First-principles data

* Sr2AlSbO6 [#87]: DFT-r2SCAN density 5.94 g/cm³, energy above competing phases -28 meV/atom, cohesive energy 5.46 eV/atom